ScIn3S6 (scandium indium sulfide) (P2_1/m)
functional: DFT-r2SCAN
CBM effective mass: 1.25 m0

Br4CsSTa (C2)
functional: DFT-PBEsol
CBM effective mass: 1.23 m0

zircon-type yttrium arsenate (I4_1/amd)
functional: DFT (LDA)
CBM effective mass: 0.48 m0

H4Li4O3S (Pm)
functional: DFT-r2SCAN
CBM effective mass: 0.53 m0

Cl3I2In5 (C2/m)
functional: DFT (LDA)
CBM effective mass: 0.29 m0

indium tantalate (C2)
functional: DFT-r2SCAN
CBM effective mass: 1.39 m0

RbNaCuP (rubidium sodium copper phosphide) (P2_1/m)
functional: DFT-PBEsol
CBM effective mass: 0.25 m0

S4Te2W3 (Cm)
functional: HSE06+D3(BJ)
CBM effective mass: 0.49 m0